First-principles data

Compound; Case; Theory; Remark; Result
reaction AlH3(N(CH3)3)* → AlH3* + N(CH3)3* on Al/Sc-terminated Al3Sc(111) precovered with 16.4 Al per nm²; 1.16 nm² cell; rev-vdW-DF2; "this method missed its lab check on clean surfaces' barriers; the surface itself rearranges; the layer rearranges into a lower form than its reference; only an estimate, as no saddle converged"; "activation energy (Ea) relative to the adsorbed reactant state 0.64 eV; transition-state energy referenced to the vapour-phase reactant -0.62 eV; ΔETS relative to the clean surface (gas-phase reference for both) 0.23 eV"
the reaction CHOH* → COH* + H* on Ru(10-11); -; r2SCAN+rVV10//rev-vdW-DF2; the same calculation in rev-vdW-DF2 missed its lab check; activation energy (Ea) relative to the adsorbed reactant state 0.05 eV